Calculated properties

1. Sr$_{2}$MgAg in Fm-3m, La-for-Sr substitution ($\mathrm{La_{Sr}}$), 1/16 substitution: PET-MAD-S 1.6 (machine-learned potential) ΔE$_{sub}$ -0.06 eV
2. ZrSnS$_{2}$Se$_{2}$ in P-1, Al-for-Sn substitution ($\mathrm{Al_{Sn}}$), 1/4 substitution: r2SCAN+D3(BJ) ΔE$_{sub}$ -0.66 eV
3. CrMnRu$_{2}$ in C2/m: BEEF-vdW magnetic moment per atom 1.24 μB/atom
4. (111)-oriented Hf$_{6}$Zr$_{2}$N surface in Fm-3m, 20.6-Å-thick slab: DFT-PBEsol surface formation energy 1.90 J/m^2
5. (11-20)-oriented U$_{2}$AsN$_{2}$ surface in P-3m1, 7.6-Å-thick slab: DFT-PBEsol near-Fermi-level density of states (DOS, window half-width ≈ 0.2 eV) 1.819 states/eV per atom, spin polarization near E$_{F}$ 75.33 %, max. atomic spin moment m$_{s}$ 1.085 μB
6. YScPt$_{4}$Al$_{2}$ in P-6m2, Ge-for-Al substitution ($\mathrm{Ge_{Al}}$), 1/8 substitution: SCAN+rVV10 (remark: doubtful: it includes the strain energy of another functional's geometry) ΔE$_{sub}$ 0.94 eV
7. (10-10)-oriented BeZn$_{2}$STe$_{2}$ surface in P6$_{3}$mc, 10.4-Å-thick slab: DFT-HSE06 IP 5.54 eV
8. CaSnN₂ in R-3m: DFT-r2SCAN bulk modulus B$_{0}$ 158 GPa